When a neutral native O interstitial in rhombohedral ZnB2CrO6 (space group R-3, #148) (40-atom cell, chemical potentials of the pure elements) is calculated with hybrid DFT (HSE06) (remark: doubtful: it includes the strain energy of another functional's geometry), the ΔE$_f$ is 3.19 eV.